First-principles data

With transition-state theory on optB88-vdW//r2SCAN+rVV10, we obtain for the reaction O-H* + SiMe3(NMe2) → O-SiMe3* + HNMe2 (SiMe3(NMe2) = (dimethylamino)trimethylsilane) on a-TiO2 (4.1 OH/nm²) (1.46 nm² cell, gas at 10 Pa) (remark: r2SCAN+rVV10 missed its lab check on sticking probabilities; one patch of a glass that a learned potential made) a log10(net TOF / s⁻¹) at 150 °C, without competing reactions of 4.4, a log10(net TOF / s⁻¹) at 250 °C, without competing reactions of 4.3, a log10(net TOF / s⁻¹) at 350 °C, without competing reactions of 4.1 and a log10(net TOF / s⁻¹) at 450 °C, without competing reactions of 3.6.

Calculations on the reaction Al(CH3)F* → AlF* + CH3* on Mo(110) with harmonic transition-state theory on rev-vdW-DF2 (remark: this method missed its lab check on barriers; no saddle, as the path falls straight to the products) yield a 200 °C forward rate constant, log10(k/s⁻¹) of 12.2, a 300 °C forward rate constant, log10(k/s⁻¹) of 12.1, a 400 °C forward rate constant, log10(k/s⁻¹) of 12.0 and a log10 of the site-normalized backward rate constant in s⁻¹ at unit coverages, 300 °C of 7.2.

Calculations on the gas-phase reaction SiI(CH3)3 → Si(CH3)3 + I with RPBE//PBE0-D3(BJ) (remark: not checked against measurements) yield a molar enthalpy of reaction at 298 K of 295.7 kJ mol⁻¹.

With r2SCAN+rVV10//rev-vdW-DF2, we obtain for T1-Mo5Si3 (remark: not checked against measurements) a harmonic ΔG of formation at 200 °C of -0.413 eV atom⁻¹, a harmonic ΔG of formation at 300 °C of -0.414 eV atom⁻¹ and a harmonic ΔG of formation at 400 °C of -0.414 eV atom⁻¹.

Calculations on the A step (close-packed, with a square microfacet) on the (111) surface of cubic Cu (Fm-3m, #225) (unreconstructed, one layer high, from the vicinal (112) surface with terraces 5.8 Å wide, for the Cu atom with 10 neighbours within 3.03 Å) with DFT-PBEsol yield an outward displacement from the bulk position normal to the vicinal surface of 0.04 Å, a mean bond strain with respect to the bulk crystal of -0.1 % and a mean energy of the filled d states (E_F set to zero) of -2.67 eV.

Calculations on the reaction O-[C4H12NSi]* + Hf(MeCp)2Me2 → O-Hf(MeCp)2Me* + [C4H12NSi]Me (Hf(MeCp)2Me2 = dimethylbis(methylcyclopentadienyl)hafnium) at a full inhibitor layer of bis(dimethylamino)dimethylsilane (bound by SiMe2(NMe2)2 + H* → SiC4H12N* + C2H7N; 1.7 per nm²) on a-HfO2 (6.7 OH/nm²) (1.19 nm² cell, gas at 10 Pa) with transition-state theory on HSE06-D3(BJ)//r2SCAN+rVV10 (remark: not checked against measurements; crowded by its periodic images; from a constrained structure, not a true saddle; one patch of a glass that a learned potential made; other bonds change too; the final products' energy is unknown; with estimated vibrations) yield a log10(net TOF / s⁻¹) at 150 °C, without competing reactions of -39.3, a log10(net TOF / s⁻¹) at 250 °C, without competing reactions of -32.4 and a log10(net TOF / s⁻¹) at 350 °C, without competing reactions of -27.7.

With rev-vdW-DF2, we obtain for Ni(CO)4(ads) on (Al,Ni)-terminated NiAl(110) with C2H5(ads) already present at 2.1 nm⁻² (0.94 nm² cell) (remark: an adsorbed state may be short-lived) a net QTAIM charge on the adsorbate of -0.94 e, a work-function difference between the surface with and without the adsorbate of 0.12 eV and an ω_max of the adsorbate (harmonic) of 2025 cm-1.

Calculations on cyclo[CH(SiH2)CHCHCHCH](ads) → C5H5(ads) + SiH2(ads) over Co/Si-terminated CoSi (100) with harmonic transition-state theory on optB88-vdW//rev-vdW-DF2 (remark: the same calculation in rev-vdW-DF2 missed its lab check on barriers) yield a 200 °C forward rate constant, log10(k/s⁻¹) of 5.7, a 300 °C forward rate constant, log10(k/s⁻¹) of 7.1, a 400 °C forward rate constant, log10(k/s⁻¹) of 8.1 and a log10 of the site-normalized backward rate constant in s⁻¹ at unit coverages, 300 °C of 8.9.